DFT results

According to HISS, O vacancy decorated with 2 H atoms near the amorphous SiO₂/amorphous InGaZnO₄ interface (1.6 Å deep in a-SiO₂, measured from interface 1) (remark: one site in one model; includes a wider rearrangement of the stack; not checked against measurements) has a binding energy of 2 H relative to free atoms (positive = bound), in charge state 0 before and after of 5.21 eV.
According to HSE06, O vacancy decorated with 2 H atoms near the amorphous Al₂O₃/amorphous InGaZnO₄ interface (0.4 Å deep in a-Al₂O₃, measured from interface 2) (remark: one site in one model; includes a wider rearrangement of the stack; an unsure charge correction; a lower structure may be missing; the passivant doesn't stay bonded at the defect; not checked against measurements) has an Eb relative to 2 free H atoms (positive if bound), EF at the VBM of a-InGaZnO₄ of 10.69 eV, a −ΔE for the capture of 2 free H atoms, EF at midgap of a-InGaZnO₄ of 8.07 eV and a binding energy against dissociation into 2 free H atoms (positive = bound), at EF = EC of amorphous InGaZnO₄ of 5.44 eV.
At the r²SCAN level, O vacancy decorated with 2 H atoms near the amorphous HfO₂/amorphous InGa₃Zn₂O₈ interface (6.3 Å deep in a-InGa₃Zn₂O₈, measured from interface 1) (remark: one site in one model; a nearby site is lower; a lower state of another sort isn't counted; a lower structure may be missing; the passivant doesn't stay bonded at the defect; not checked against measurements) shows a binding energy of 2 H relative to free atoms (positive = bound), in charge state +2 before and after of 6.52 eV.
According to HISS, V_Zn–2H near the a-HfO₂/a-InGaZn₄O₇ interface (2.2 Å deep in a-InGaZn₄O₇, measured from interface 1) (remark: one site in one model; includes a wider rearrangement of the stack; not checked against measurements) has a binding energy against dissociation into 2 free H atoms (positive = bound), at EF = EC of amorphous InGaZn₄O₇ of 5.74 eV.
At the HSE06 level, O vacancy decorated with 2 H atoms near the amorphous Al₂O₃/amorphous InGaZn₄O₇ interface (0.7 Å deep in a-Al₂O₃, measured from interface 1) (remark: one site in one model; includes a wider rearrangement of the stack; not checked against measurements) shows a binding energy of 2 H relative to free atoms (positive = bound), in charge state +1 before and after of 2.48 eV and a binding energy of 2 H relative to free atoms (positive = bound), in charge state 0 before and after of 4.67 eV.